First-principles data

r²SCAN+rVV10 predicts that the band of the O-H stretch of weakly hydrogen-bonded OH bonded to Hf and Si (one mode per cell) at the reacting site after the step O-HfCl3* + N2H4 → O-HfCl2(NHNH2)* + HCl (earlier: HfCl4 binds at O-H and loses Cl as HCl) on α-cristobalite SiO2(101) with 4.9 single silanols per nm² (1.6 nm² cell) (remark: such values missed their lab check in r2SCAN+rVV10; the product may have lower forms) has a vibrational frequency in the harmonic approximation of 3623 cm^-1 and a harmonic wavenumber ν̃ of the deuterated analogue (D instead of H) of 2638 cm^-1. PBEsol at r²SCAN's lattice gives F in an interstitial position in silicon-I (charge +1, C2 symmetry, local vibrational mode: the only one, an asymmetric Si-F-Si stretch) a harmonic vibrational frequency (64-site supercell, single k-point) of 563 cm^-1.